First-principles data

the gas-phase dissociation CH2FCHF2 → CHF2CH2 + F, parent molecule: 1,1,2-trifluoroethane
functional: B2GP-PLYP-D3(BJ)//ωB97X-D3(BJ)
remark: not checked against measurements
BDE at 0 K: 4.65 eV

the gas-phase dissociation MeCp → C5H4 (SMILES [C]1C=CC=C1) + CH3, parent molecule: methylcyclopentadienyl radical
functional: CCSD(T)//ωB97X-D3(BJ)
remark: not checked against measurements
BDE at 0 K: 4.47 eV

the gas-phase dissociation GaMe(vinyl) → Ga(vinyl) + CH3
functional: B2GP-PLYP-D3(BJ)//ωB97X-D3(BJ)
remark: not checked against measurements
BDE at 0 K: 1.36 eV

gas-phase dissociation GaH(NMe3) → GaH + NMe3
functional: CCSD(T)//ωB97X-D3(BJ)
remark: not checked against measurements
BDE at 0 K: 0.62 eV

the gas-phase dissociation SiMeI3 → SiI3 + CH3
functional: r2SCAN-D4//ωB97X-D3(BJ)
remark: not checked against measurements
BDE at 0 K: 3.28 eV

the gas-phase dissociation GeMeF3 → GeMeF2 + F
functional: B2GP-PLYP-D3(BJ)//ωB97X-D3(BJ)
remark: not checked against measurements
BDE at 0 K: 5.53 eV

the gas-phase dissociation SiH3(NHMe) → SiH2(NHMe) + H
functional: CCSD(T)//ωB97X-D3(BJ)
remark: not checked against measurements
BDE at 0 K: 3.83 eV

dissociation of Co(O)H into CoO and H in the gas phase
functional: CCSD(T)//ωB97X-D3(BJ)
remark: not checked against measurements; some of this molecule's thresholds have a large triples correction
BDE at 0 K: 2.49 eV

the gas-phase dissociation MoCl2(NMe2) → MoCl2 + NMe2
functional: r2SCAN-D4//ωB97X-D3(BJ)
remark: not checked against measurements
BDE at 0 K: 3.29 eV

dissociation of CoHCl into CoH and Cl in the gas phase
functional: r2SCAN-D4//ωB97X-D3(BJ)
remark: not checked against measurements
BDE at 0 K: 3.96 eV

the gas-phase dissociation ZrCl4(py) → ZrCl3(py) + Cl, py: pyridine
functional: r2SCAN-D4//ωB97X-D3(BJ)
remark: not checked against measurements
BDE at 0 K: 4.59 eV

dissociation of HfI<sub>3</sub> into HfI<sub>2</sub> and I in the gas phase
functional: ωB97M-V//ωB97X-D3(BJ)
remark: not checked against measurements; includes a large, rough spin-orbit shift; spin-contaminated
BDE at 0 K: 3.47 eV

gas-phase dissociation SiHMe(OEt) → SiHMe + OEt
functional: ωB97M-V//ωB97X-D3(BJ)
remark: not checked against measurements; a structure keeps a stray imaginary mode
BDE at 0 K: 3.58 eV

the gas-phase dissociation P(tBu)Cl2 → PCl2 + tBu
functional: PBE0-D3(BJ)//ωB97X-D3(BJ)
remark: not checked against measurements
BDE at 0 K: 2.58 eV

gas-phase dissociation GeMeCl2 → GeCl2 + CH3
functional: B2GP-PLYP-D3(BJ)//ωB97X-D3(BJ)
remark: not checked against measurements
BDE at 0 K: 1.24 eV

the gas-phase dissociation CF3CH2 → CF3 + CH2, parent molecule: 2,2,2-trifluoroethyl radical
functional: PBE0-D3(BJ)//ωB97X-D3(BJ)
remark: not checked against measurements
BDE at 0 K: 4.50 eV

the gas-phase dissociation Ru(dmbd)(CO)2 → Ru(CO)2 + dmbd, dmbd: 2,3-dimethylbutadiene
functional: PBE0-D3(BJ)//ωB97X-D3(BJ)
remark: not checked against measurements
BDE at 0 K: 2.80 eV

the gas-phase dissociation RuCpEt(CO)2 → RuEt(CO)2 + Cp
functional: PBE0-D3(BJ)//ωB97X-D3(BJ)
remark: not checked against measurements
BDE at 0 K: 3.64 eV

the gas-phase dissociation Pt(CO)4 → Pt(CO)3 + CO
functional: PBE0-D3(BJ)//ωB97X-D3(BJ)
remark: not checked against measurements
BDE at 0 K: 0.74 eV

gas-phase dissociation AlMe2F → AlMe2 + F
functional: PBE0-D3(BJ)//ωB97X-D3(BJ)
remark: not checked against measurements
BDE at 0 K: 6.66 eV

gas-phase dissociation AcOtBu → (CH3)3COCO + CH3, parent molecule: tert-butyl acetate
functional: r2SCAN-D4//ωB97X-D3(BJ)
remark: not checked against measurements
BDE at 0 K: 3.60 eV

the gas-phase dissociation SbH2Cl → SbHCl + H
functional: PBE0-D3(BJ)//ωB97X-D3(BJ)
remark: not checked against measurements
BDE at 0 K: 2.60 eV

dissociation of MoO<sub>2</sub>Cl(OH) into MoO<sub>2</sub>(OH) and Cl in the gas phase
functional: PBE0-D3(BJ)//ωB97X-D3(BJ)
remark: not checked against measurements
BDE at 0 K: 4.27 eV

SiF<sub>3</sub>(NH<sub>2</sub>) → SiF<sub>3</sub> + NH<sub>2</sub> (gas phase)
functional: B2GP-PLYP-D3(BJ)//ωB97X-D3(BJ)
remark: not checked against measurements
BDE at 0 K: 5.03 eV